Within r²SCAN+D3(BJ)-ATM, the point defect Ta_Ge (next to 2 S and 4 Se) in a sheet of GeSSe (1 in 16) is found to have a vacuum work function of 5.7 eV.
Within optB88-vdW, the (110) facet of NbMo [I4₁/amd, #141] (6.7 Å film) is found to have a vacuum work function of 4.8 eV.
Within rSCAN, Hg substituting for P in a sheet of MgP2SnS6 (1 in 6) is found to have a vacuum work function of 5.6 eV.
The (112̄0) facet of Ta₂BP [R3̄m, #166] (8.3 Å film) was studied in PBEsol, where its vacuum work function equals 4.5 eV.
A (001) surface slab of NiSi (about 11 Å thick, with Pt for the outermost Ni) was studied in PBE, where its vacuum work function equals 4.6 eV.
Within r2SCAN, the (110) facet of Mg₂ZnPd [Fm3̄m, #225] (9.1 Å film) is found to have a vacuum work function of 3.9 eV.
Within PBEsol, a (001) surface slab of AgCu (about 9 Å thick, with In for the outermost Ag) is found to have a vacuum work function of 4.3 eV.
Within r2SCAN, the (111) facet of gamma′-TiCo₃ (10.2 Å film) (remark: doubtful) is found to have a vacuum work function of 5.0 eV.